Computed values

BCo6Sc2 [Fm-3m], neutral Co on the Sc site, pure-element reservoirs, 36-atom supercell by PBEsol (remark: doubtful: the cells may be in different spin or electronic states, so their differences needn't come from the stated change) → ΔEf 1.61 eV
MgS [F-43m], neutral S interstitial, 54-atom cell, Mg-rich by PBEsol → ΔEf 4.25 eV
O6ScSr2Ti [C2/m], neutral Sc on the Sr site, pure-element reservoirs, 30-atom supercell by MACE-MPA-0 (machine-learned potential) → ΔEf -2.72 eV
AlC2KO6 [R-3], neutral native O interstitial, pure-element reservoirs, 40-atom supercell by N12 → ΔEf 2.29 eV
Ba3Fe2HfO9 [P-3m1], neutral Ba vacancy defect (site 2 of 2), pure-element reservoirs, 30-atom supercell by optPBE-vdW (remark: doubtful: it includes the strain energy of another functional's geometry) → ΔEf 7.71 eV
SSi, neutral S on the Si site in a sheet, Si-rich limit, 48-atom supercell by SOGGA (remark: doubtful: it includes the strain energy of another functional's geometry) → ΔEf 3.30 eV
Ga3RuZr2 [P6_3/mmc], neutral Zr vacancy defect, pure-element reservoirs, 36-atom supercell by PBEsol → ΔEf 2.35 eV
ordered GaP0.625Sb0.375 [Pm], neutral Ga vacancy defect (site 5 of 8), pure-element reservoirs, 32-atom supercell by SevenNet-l3i5 (machine-learned potential) → ΔEf 2.32 eV